First-principles data

crystal, space group, case, method, remark, result
CoPdGe4, R-3m, -3% biaxial strain in the (0001) plane, MGGAC, -, calculated band gap 0.00 eV
NiMnCr4Se8, F-43m, -, r2SCAN meta-GGA, doubtful, volume 20.6 Å³/atom
OsRuSb4, P2/m, -, r2SCAN meta-GGA, doubtful: the gap is so narrow that the bands may be inverted, mean electron mass 0.71 m_e
BaPdGe3, I4mm, -, MACE-MPA-0 (machine-learned potential), -, volume 22.5 Å³/atom
AgAl4, I4/mmm, -, HSE06 hybrid DFT, doubtful, density of states within about 0.2 eV of the Fermi level 0.331 states/eV per atom
ordered AlP0.6Sb0.4, R3m, (10-10) in-plane biaxial strain of -4.5%, HLE17, -, calculated band gap 0.41 eV
TlLiCu2Br4, I222, -, r2SCAN meta-GGA, without LO-TO splitting, top optical phonon 302 cm-1
Ir2Rh, Immm, -, HSE06 hybrid DFT, -, volume 13.8 Å³/atom
Si3Se4, Pbam, -, r2SCAN meta-GGA, doubtful: it relaxed to a cell whose proportions differ from the given one's by over 8%, calculated band gap 0.00 eV
Rb3LaCl6, R-3, -, optPBE-vdW, -, lowest optical phonon at the zone centre (negative if imaginary) 41.13 cm⁻¹
Ti2ZnSb3, P-4m2, -, r2SCAN meta-GGA, -, volume 20.2 Å³/atom
ordered Al2SnTe0.5S0.5, I-4, -, GGA-PBEsol, -, volume 27.2 Å³/atom